Simulation summary

crystal	system	functional	remark	result
gaseous SbFCl⁺	singlet, cation of: chlorofluoroantimony	ωB97X-D3(BJ)	-	q<sub>Hirshfeld</sub>(Sb) 1.08 e; q<sub>Hirshfeld</sub>(F) -0.15 e; q<sub>Hirshfeld</sub>(Cl) 0.07 e
amorphous WO<sub>3</sub>, OH coverage 4.1 nm⁻² (native WOx model)	reaction Hf(MeCp)2Me2 → Hf(MeCp)2Me* + Me* (Hf(MeCp)2Me2 = dimethylbis(methylcyclopentadienyl)hafnium), 1.46 nm² cell, gas at 10 Pa	transition-state theory on optB88-vdW//r²SCAN+rVV10	r2SCAN+rVV10 missed its lab check on sticking probabilities; one patch of a glass that a learned potential made; with estimated vibrations	lg(k/s⁻¹) for the reaction starting from the adsorbed state, 250 °C 4.8